Simulation summary

crystal  symmetry  system  experiment  functional  remark  result
(11-20)-oriented NiCu5 surface  P-3m1, trigonal  slab thickness = 6.3 Å  -  HSE  doubtful: it includes the strain energy of another functional's geometry  surface energy per unit area 1.49 J/m^2
(100)-oriented AgZnPS4 surface  I-4, tetragonal  slab thickness = 11.3 Å  -  GGA-PBEsol  -  IP 6.07 eV
Mg2Zn2SnSiO8  C2/m, monoclinic  -  -  GGA-PBEsol  -  mean atomic volume 10.8 Å³/atom
Co7Al  Fm-3m, cubic  neutral interstitial B atom (B_i), 32-atom cell, Al-rich growth conditions  -  GGA-PBEsol  -  energy of formation 0.47 eV
PbOsO3  I4_1/amd, tetragonal  neutral Os self-interstitial (Os_i), supercell size: 40 atoms, reference: pure elements  -  BEEF-vdW  doubtful: it includes the strain energy of another functional's geometry  energy of formation 4.94 eV
Cr3Ge  Pm-3n  Pd substituting for Ge, 25% Pd  -  LAK  -  near-Fermi-level density of states (DOS, window half-width ≈ 0.4 eV) 0.795 states/eV per atom
Zr7C2N5  P-1  -  -  r2SCAN+SOC  -  near-Fermi-level density of states (DOS, window half-width ≈ 0.4 eV) 0.287 states/eV per atom
In2SSeTe  Cm, monoclinic  2D slab, layer number N = 1  -  HSE06+D3(BJ)  doubtful  calculated smallest direct gap 0.372 eV
W3Al8  C2/m, monoclinic  -  -  r²SCAN  -  near-Fermi-level density of states (DOS, window half-width ≈ 0.4 eV) 0.180 states/eV per atom
wolframite NiWO4  -  substitutional Cu impurity at the Ni site (Cu_Ni), on 1 of 4 sublattice sites  undoped NiWO4 (wolframite, P2/c): band gap 2.97 eV  PBE0-1/3  doubtful  calculated widest DOS gap near the Fermi level EF 4.435 eV; calculated energy gap between occupied and unoccupied states 4.435 eV; net spin magnetization integrated over the cell 5 μ_B; maximum local spin moment 1.747 μ_B
Pd2BiTe3  P-3m1, trigonal  substitutional Mo impurity at the Bi site (Mo_Bi), on 1 of 6 sublattice sites  -  r2SCAN+rVV10  -  ΔE_sub 3.16 eV
K2Fe2AlGaH12  C2  -  -  GGA-PBEsol  doubtful  orientationally averaged effective hole mass (harmonic average) 6.872 m_e